Computed values

* Fe₂PtNi₉(0001) surface (P3̄m1), t_film = 6.2 Å: SevenNet-0 (machine-learned potential) surface energy 1.99 J/m2
* MgSiO3 (C2/m), (100) surface, 10.3 Å film: rigid-ion Morse (force field) surface energy 1.23 J/m2
* MnP-type nickel monosilicide(001) surface, t_film = 5.5 Å: RPBE (remark: doubtful: it includes the strain energy of another functional's geometry) surface energy 1.68 J/m2
* rock-salt zirconium nitride(001) surface, t_film = 11.4 Å: rev-vdW-DF2 (remark: doubtful: it includes the strain energy of another functional's geometry) surface energy 1.72 J/m2
* WMoSb₂(112̄0) surface (P6̄m2), t_film = 7.1 Å: PET-OMat-S (machine-learned potential) surface energy 0.59 J/m2
* Nb4CNS2 (P-3m1), (11-20) surface, 8.3 Å film: AM05 (remark: doubtful: it includes the strain energy of another functional's geometry) surface energy 1.74 J/m2
* VAu4 (I4/m), (110) surface, 13.6 Å film: PET-OMat-S (machine-learned potential) surface energy 1.07 J/m2
* InAlN2 (I-42d), (110) surface, 6.6 Å film: DFT-LDA surface energy 2.10 J/m2
* CdAs(010) surface (Pbca), t_film = 7.8 Å: rev-vdW-DF2 (remark: doubtful: it includes the strain energy of another functional's geometry) surface energy 0.61 J/m2
* Cu2Sb (P4/nmm), (001) surface, 18.5 Å film: PBE+D3(BJ) (remark: doubtful: it includes the strain energy of another functional's geometry) surface energy 1.00 J/m2
* Pt₂GeSi(010) surface (P2₁/m), t_film = 7.3 Å: DFT (PBEsol) surface energy 1.51 J/m2
* rock-salt NaF (Fm-3m), (001) surface, 6.8 Å film: r2SCAN+D3(BJ) (remark: doubtful: it includes the strain energy of another functional's geometry) surface energy 0.52 J/m2
* beta-germanium nitride(0001) surface (P6₃/m), t_film = 4.6 Å: DFT-LDA (remark: doubtful: it includes the strain energy of another functional's geometry) surface energy 2.46 J/m2
* rock-salt lead selenide(001) surface, t_film = 12.4 Å: r2SCAN meta-GGA surface energy 0.20 J/m2
* TaNbSb₂(010) surface (Imm2), t_film = 7.5 Å: DFT-LDA (remark: doubtful: it includes the strain energy of another functional's geometry) surface energy 2.03 J/m2
* InGaAlP₃(112̄0) surface (P3m1), t_film = 5.9 Å: r2SCAN meta-GGA (remark: doubtful: it includes the strain energy of another functional's geometry) surface energy 0.89 J/m2
* WMo(010) surface (Cmmm), t_film = 11.1 Å: RPBE (remark: doubtful: it includes the strain energy of another functional's geometry) surface energy 2.85 J/m2
* SiC3 (R3m), (11-20) surface, 8.5 Å film: MEAM (force field) surface energy 2.74 J/m2
* matlockite-type barium hydride chloride(100) surface, t_film = 10.9 Å: revTPSS (remark: doubtful: it includes the strain energy of another functional's geometry) surface energy 0.46 J/m2
* TaMoN2 (P-3m1), (10-10) surface, 10.0 Å film: PET-MAD-S 1.6 (machine-learned potential) surface energy 1.82 J/m2
* CdCoTe₂(112̄0) surface (R3m), t_film = 6.4 Å: MACE-MPA-0 (machine-learned potential) (remark: not the ground state) surface energy 0.15 J/m2
* ilmenite-type lithium niobate(101̄1) surface, t_film = 13.0 Å: rev-vdW-DF2 (remark: doubtful: it includes the strain energy of another functional's geometry) surface energy 0.94 J/m2
* Ge₂N₂O(010) surface (Cmc2₁), t_film = 5.8 Å: DFT (PBEsol) (remark: doubtful: it includes the strain energy of another functional's geometry) surface energy 1.58 J/m2
* oP10-iron tetraboride(010) surface, t_film = 13.2 Å: MACE-MPA-0 (machine-learned potential) surface energy 3.06 J/m2
* Ta₂Nb₃N₅(010) surface (Amm2), t_film = 7.4 Å: WC (remark: doubtful: it includes the strain energy of another functional's geometry) surface energy 3.51 J/m2
* Cs2S3 (Cmc21), (100) surface, 7.6 Å film: r2SCAN meta-GGA surface energy 0.19 J/m2
* zirconium monogermanide(100) surface (Pnma), t_film = 7.0 Å: DFT (PBEsol) surface energy 2.25 J/m2
* cubic aluminum arsenide(110) surface, t_film = 4.1 Å: DFT (PBE) surface energy 0.57 J/m2
* Na₂LiN₃O₆(010) surface (Imm2), t_film = 15.4 Å: r2SCAN+rVV10 (remark: doubtful: it includes the strain energy of another functional's geometry) surface energy 0.36 J/m2
* CoNiB2 (C2/m), (100) surface, 10.8 Å film: PET-OMAD-S (machine-learned potential) surface energy 2.40 J/m2
* Ti₃S₄(0001) surface (P6₃/m), t_film = 6.7 Å: PET-MAD-S 1.6 (machine-learned potential) surface energy 0.95 J/m2
* Hf₅C₂N₃(100) surface (R3̄m), t_film = 5.6 Å: DFT (PBEsol) (remark: doubtful: it includes the strain energy of another functional's geometry) surface energy 3.88 J/m2